1. monoclinic Cd2Zn2S3Se (Cm, monoclinic): DFT (PBEsol) ΔEf -0.66 eV per atom
2. BiGaTa2Se8 (P2): PBE+D3(BJ) ΔEf -0.51 eV per atom
3. trigonal Ta3Nb3CN2 (P3m1, trigonal): DFT-LDA (remark: doubtful: it includes the strain energy of another functional's geometry) ΔEf -1.04 eV per atom
4. cubic NaBaNbBiO6 (F-43m, cubic): revPBE (remark: doubtful: it includes the strain energy of another functional's geometry) ΔEf -1.96 eV per atom
5. schiavinatoite (BNbO4): DFT (PBEsol) ΔEf -2.72 eV per atom
6. orthorhombic silver sulphide (Ag2S) (Cmce, orthorhombic): r2SCAN meta-GGA ΔEf -0.06 eV per atom; vs experimental value: Ag2S (P21/c): formation enthalpy -32.6 kJ/mol
7. tetragonal SRO (I4/mcm, tetragonal): DFT (PBEsol) (remark: doubtful: it includes the strain energy of another functional's geometry) ΔEf -2.01 eV per atom
8. ZnSiN2 (P-6m2): vdW-DF ΔEf 0.24 eV per atom
9. monoclinic ordered Sc0.5In0.5N (C2/m, monoclinic): DFT (PBEsol) (remark: doubtful: it includes the strain energy of another functional's geometry) ΔEf -0.91 eV per atom
10. tetragonal Ba2ZrPbO6 (I4/m, tetragonal): optB88-vdW ΔEf -2.85 eV per atom
11. monoclinic Ru2PdNiSi8 (P2/m, monoclinic): SCAN (remark: doubtful: it includes the strain energy of another functional's geometry) ΔEf -0.32 eV per atom
12. cubic Au3NbSe4 (P-43m, cubic): DFT (PBE) ΔEf -0.37 eV per atom
13. Ti2C (Fd-3m): DFT (PBEsol) ΔEf -0.72 eV per atom
14. chalcopyrite magnesium silicon nitride: PBE+D3(BJ) ΔEf -1.26 eV per atom
15. orthorhombic RuCoPdSi6 (Imm2, orthorhombic): AM05 (remark: doubtful: it includes the strain energy of another functional's geometry) ΔEf -0.46 eV per atom
16. NdFeP3 (Pbcm): DFT (PBE) ΔEf -0.77 eV per atom
17. tetragonal Al3Sb2As (I-4m2, tetragonal): PET-OMat-S (machine-learned potential) ΔEf -0.23 eV per atom
18. CoPdGeSi (P21): DFT-LDA (remark: doubtful: it includes the strain energy of another functional's geometry) ΔEf -0.36 eV per atom
19. monoclinic NiP2SiSe6 (C2, monoclinic): rev-vdW-DF2 ΔEf -0.05 eV per atom
20. monoclinic Pb3Zr2TiO9 (Pm, monoclinic): MACE-MPA-0 (machine-learned potential) ΔEf -2.54 eV per atom
21. orthorhombic SrAl2HfO6 (Imm2, orthorhombic): DFT (PBE) ΔEf -3.03 eV per atom
22. orthorhombic Ba2TiPbO6 (Amm2, orthorhombic): SevenNet-l3i5 (machine-learned potential) ΔEf -2.39 eV per atom
23. tetragonal Pt4AgCuIn2 (P4/mmm, tetragonal): r2SCAN meta-GGA (remark: doubtful: it includes the strain energy of another functional's geometry) ΔEf -0.38 eV per atom
24. tetragonal CdTiCo6C2 (P4/mmm, tetragonal): DFT (PBEsol) ΔEf -0.15 eV per atom
25. cubic AuCuNiSn (F-43m, cubic): DFT (PBE) ΔEf 0.16 eV per atom
26. AuGa2 (Fm-3m): PET-OMAD-S (machine-learned potential) ΔEf -0.24 eV per atom
27. monoclinic Pt4Zn3Sn3 (P2/m, monoclinic): DFT (PBE) ΔEf -0.42 eV per atom
28. Ga4NAs2Sb (Pmm2): DFT (PBEsol) ΔEf -0.08 eV per atom
29. RbCrMo2O8 (P-3): PBE+U ΔEf -2.22 eV per atom
30. orthorhombic Ta5WN6 (Pmm2, orthorhombic): revTPSS (remark: doubtful: it includes the strain energy of another functional's geometry) ΔEf -1.04 eV per atom
31. GeSi2 (I-4m2): PET-OMat-S (machine-learned potential) ΔEf 0.02 eV per atom
32. trigonal ordered Ta0.5Nb0.5P (P-3m1, trigonal): DFT (PBEsol) ΔEf -0.77 eV per atom